Within r2SCAN ΔSCF on r2SCAN+rVV10 geometries, an O atom (in C2F3O2; bonded to C, and to Si of the surface) of the adsorbed product of the step OH* + CF3COOH → O2CCF3* + H2O on SiO₂(101) (α-cristobalite, single SiOH: 4.9 nm⁻²) (coverage 0.61 × 10¹⁴ cm⁻²) (remark: its lab check passed, but had no case like this; the product may have lower forms) is found to have an O 1s BE (vs. E_vac of the adsorbate-free surface, one-point calibration to experiment) of 539.56 eV, a XPS chemical shift of O 1s from the substrate component of 1.59 eV, an initial-state contribution to the substrate-referenced oxygen 1s binding-energy shift of 1.48 eV and a core-hole screening contribution to the O 1s BE shift relative to the substrate signal of 0.11 eV.
gaseous Ta(OH) (name: hydroxotantalum) was studied in binary-encounter-Bethe (BEB) theory on Hartree-Fock orbitals with an ωB97M-V threshold (remark: not checked against measurements; Hartree-Fock's electronic state may differ from DFT's), where its electron-impact ionisation rate coefficient for Maxwellian electrons at kT = 2 eV equals 1.3e-15 m³/s, its electron-impact ionisation rate coefficient for Maxwellian electrons at kT = 3 eV equals 6e-15 m³/s, its electron-impact ionisation rate coefficient for Maxwellian electrons at kT = 5 eV equals 2.4e-14 m³/s and its electron-impact ionisation rate coefficient for Maxwellian electrons at kT = 10 eV equals 8.2e-14 m³/s.
Within r2SCAN+rVV10 with PBEsol's Born charges and ε∞, yttrium-doped TiO₂ anatase (2 Y in place of titanium and 1 vacant oxygen site in 8 formula units) (lowest-energy configuration found, relaxed to zero stress, space group P1, parent anatase axes with a ≤ b, single domain at 0 K and constant strain) (remark: this method missed its lab check; the anatase cell is probably only metastable; the anatase cell is partly reconstructed) is found to have a large-signal permittivity along b over ±1 MV/cm of 23.8, a polarisation response to a 1 MV/cm field along b, in the less polarisable sense of 1.95 μC cm⁻², an ESD at 1 MV/cm along b (stiffer bias polarity) of 0.96 J/cm³, an induced polarization ΔP at E = 1 MV/cm in the more polarizable sense of b of 2.08 μC cm⁻² and an energy stored per unit volume in a 1 MV/cm field along the softer of the ±b directions of 1.05 J/cm³.
Within transition-state theory on rev-vdW-DF2//r2SCAN+rVV10, the reaction MoO2Br2 → MoO2Br* + Br* (opening one of the surface's Si-Si bonds) on H-capped silicon (100)-(2×1) surface, one H on each atom of the dimers (1.18 nm² slab cell, gas phase at 10 Pa) (remark: this method missed its lab check on sticking probabilities; a lower path may exist; the product can fall back, so it assumes a further step that takes 1 s; with estimated vibrations) is found to have a log10 of the net rate per site in s⁻¹ at 150 °C, ignoring competing reactions of -17.6, a log10 of the net rate per site in s⁻¹ at 250 °C, ignoring competing reactions of -16.7, a log10 of the net rate per site in s⁻¹ at 350 °C, ignoring competing reactions of -16.2 and a log10 of the net rate per site in s⁻¹ at 450 °C, ignoring competing reactions of -15.9.
An Al interstitial in hafnon (HfSiO₄) was studied in HSE06 (remark: a lower state may be missing; the guest may have taken a host atom's site; the host's gap may be too narrow; this method missed its lab check), where its E(+/−) - E_VBM equals 5.62 eV and its E_CBM - E(+/−) equals 1.60 eV.
Within r2SCAN+rVV10, the reaction SiMe2Cl2 → SiC2H6* + Cl* + Cl* (in which further bonds part too; SiMe2Cl2 = dichlorodimethylsilane) on Ru (0001), bare (surface cell area 1.01 nm²) is found to have a transition-state Bader charge of the reacting Ru atom of -0.04 e, a transition-state Bader charge of the reacting Si atom of 2.74 e and a transition-state Bader charge of the reacting Cl atom of -0.74 e.
Bis(tert-butylimido)bis(dimethylamido)molybdenum adsorbed on a full inhibitor layer of trimethoxy(propyl)silane (bound by Si(nPr)(OMe)3 → SiC5H13O2* + CH2O* + ½ H2; 2.0 per nm²) on W (110), bare (surface cell area 1.48 nm²) was studied in transition-state theory on r2SCAN+rVV10 (remark: not checked against measurements; with estimated vibrations), where its Arrhenius E_des for intact molecular desorption at 250 °C equals 0.78 eV, its lg(A/s⁻¹) for desorption of the undissociated molecule, T = 250 °C equals 19.7, its log10 of the rate coefficient for molecular desorption in s⁻¹ at 150 °C equals 10.4 and its log10 of the rate coefficient for molecular desorption in s⁻¹ at 250 °C equals 12.2.
Vacancy-mediated In diffusion in NiSi (space group Pnma, No. 62) (substitutional on the Si site, paired with a Si vacancy, b < a < c setting, chemical potentials limited by the elemental phases or spontaneous vacancy formation, competing compounds neglected) was studied in optB86b-vdW on r2SCAN geometries (remark: the same calculation in r2SCAN missed its lab check; an upper bound; diffusion in real samples may be far faster), where its Ni-rich activation energy for diffusion via equilibrium vacancies equals 2.08 eV and its Si-rich activation energy for diffusion via equilibrium vacancies equals 3.06 eV.
Within rev-vdW-DF2, solid Ga(C12H22N3)(Me)2 (C12H22N3 has SMILES CN(C)Cc1ccc(CNC(C)(C)C)[n-]1) (molecular solid, P21/c, 4 f.u. per primitive cell, assumed isostructural with the aluminum analogue) (remark: this method missed its lab check on differences between like compounds; this functional's sublimation energies depend on the pseudopotentials) is found to have an E_sub (no ZPE or thermal corrections) of 129.1 kJ mol⁻¹, an enthalpy of sublimation at 298 K, estimated as the static sublimation energy minus 2RT of 124.1 kJ mol⁻¹, a cohesive energy of the crystal relative to unrelaxed molecules of 137.3 kJ mol⁻¹ and a molecular relaxation energy (gas-phase minimum minus isolated molecule at its crystal geometry) of -8.1 kJ mol⁻¹.
Within r2SCAN on r2SCAN+rVV10 geometries, an O atom (bonded to C, and to Al and Ru of the surface) of intact adsorbed HCOOH on bare RuAl (110) substrate (coverage 1.00 × 10¹⁴ cm⁻²) (remark: at best metastable, as a reacted form is lower) is found to have an atoms-in-molecules (AIM) charge on O in the ground state of -1.29 e, a final-state Bader charge of O, including the core-hole charge of -0.82 e and a screening electrons gained by the adsorbate with the core hole (Bader count, which overstates charge transfer) of 0.61.
Within DD-PBE0 on HSE06 geometries, a pair made of F at the C position and N at the C position in 4H-SiC (space group P6₃mc, No. 186) (4H polytype, charge -1, spin 1/2, on the hexagonal site of C and the quasi-cubic site of C, about C1 symmetry, nucleus: C with 4 Si at 1.88 to 1.93 Å, 1.93 Å from the atom with the most spin) is found to have a ¹³C Fermi contact term a of 24.2 MHz, a ¹³C anisotropic hyperfine parameter b (A∥ = a + 2b) of 2.80 MHz and a spin density integrated over the atom's Voronoi cell of 0.039 electrons.
Within RPBE//rev-vdW-DF2, MoHCp2 adsorbed on Mo(111) (remark: the same calculation in rev-vdW-DF2 missed its lab check; some starts fell apart, so it may be short-lived) is found to have a formation energy E_f with respect to solid molybdenum and gaseous CH₄ and H₂ of 10.57 eV.
Within PBEsol, a 3-atom Mo cluster on β-Si3N4(10-10) with 4.5 NH2 and 4.5 NH per nm² (lowest form found, unreacted with the surface) (remark: the same calculation in r2SCAN+rVV10 missed its lab check; may include a change of the surface itself; rests on an intact structure that is metastable against reacting with the surface; a cluster changed between flat and heaped in this method; the flat form isn't level) is found to have an E_b/n relative to isolated adatoms (positive = attractive) of 2.81 eV, an energy to remove one atom from the cluster as an isolated adatom of 3.43 eV, a formation energy per metal atom (reference: bulk metal) of 3.62 eV and an E_bind per atom, free-atom reference (positive = stable) of 3.50 eV.
Co at the Σ11 (113)[11̄0] STGB in fcc Rh (on Rh sites, solute coverage 2.78 atoms/nm²) was studied in PBEsol + Landauer transport (remark: the same calculation in r2SCAN missed its lab check on pure metals' clean boundaries; what a magnetic solute adds depends strongly on the functional; may not be converged), where its spin-up RA product equals 0.539 fΩ m² and its RA_↓ equals 0.468 fΩ m².
Within ωB97M-V/C-PCM//B3LYP-D4, the aqueous cleavage of the Si-O bond of Si(OSi(OH)3)F2-OSi(OH)3 (a cluster model of SiO2) by HF with H3O⁺ (associative mechanism, not the lowest pathway located, 3 additional explicit waters, preformed etchant complex at 1 mol/L) (remark: this method missed its lab check) is found to have a Gibbs energy of activation at 25 °C taken as the largest increase from the reactants or any preceding minimum of 53.8 kJ mol⁻¹.
An O atom (bonded to 1 In and 2 Ga; 3.79 Å from the defect) at interstitial H (charge -1; as H on metal; nearest metals Zn at 1.7 Å, Zn at 1.7 Å, In at 2.7 Å, In at 3.2 Å and Zn at 3.4 Å) in amorphous mixed oxide of indium, gallium and zinc in the atomic proportions 2:1:2 was studied in r2SCAN (remark: not checked against measurements; a learned potential made the glass; usually not the lowest form at this charge; without the cell's charged background, about 0.2 eV higher per unit of positive charge; with the core hole its sign may differ), where its O 1s binding energy shift in the initial-state approximation, relative to the O mean in the pristine film equals 0.34 eV and its initial-state O 1s core-level shift (CLS) from the same atom's binding energy in the pristine structure equals -0.05 eV.